C10H6As4O4 (Fmmm), biaxial ε∥ = -2.4%, (001) plane by r²SCAN → density of states within about 0.4 eV of the Fermi level 0.059 states/eV per atom